Computed values

Within RPBE, Ga diffusion along the coincidence interface of Rh(111) with O-terminated α-quartz SiO2(0001) (matched at 13:4 surface cells, rotated by 13.9°, SiO2 strained by -1.5% and -1.5%) (remark: the same calculation in r2SCAN missed its lab check; an idealized interface) is found to have a ΔE_seg (reference: most stable solute site in bulk Rh, negative = segregation favored) of -1.00 eV.
B diffusion along the coincidence interface of Rh(111) with N-terminated wurtzite AlN(000-1) (matched at 4:3 surface cells, rotated by 30°, AlN strained by -0.1% and -0.1%) was studied in r²SCAN (remark: this method missed its lab check; an idealized interface), where its ΔE_seg (reference: most stable solute site in bulk Rh, negative = segregation favored) equals -0.40 eV.
P interface diffusion at the Rh(111) ∥ TaN(0001) CSL interface (WC-type TaN, N termination) (matched at 16:13 surface cells, rotated by 13.9°, TaN strained by 1.5% and 1.5%) was studied in RPBE (remark: the same calculation in r2SCAN missed its lab check; an idealized interface), where its ΔE_seg (reference: most stable solute site in bulk Rh, negative = segregation favored) equals -1.13 eV.
Within RPBE, Sn at the Σ5 (001) twist grain boundary in fcc Rh (1.38 solute atoms per nm²) (remark: the same calculation in r2SCAN missed its lab check) is found to have a solute segregation energy from its most stable site in bulk Rh to the most favourable segregation site (negative for exothermic segregation) of -0.52 eV.
diffusion of C along the Rh(111)–Ti(0001) coincidence boundary (matched at 16:13 surface cells, rotated by 13.9°, Ti strained by 1.6% and 1.6%) was studied in r²SCAN (remark: this method missed its lab check; an idealized interface; metastable, as the host can rebuild around the defect; the defect probably lies lower away from the interface), where its ΔE_seg (reference: most stable solute site in bulk Rh, negative = segregation favored) equals -0.59 eV.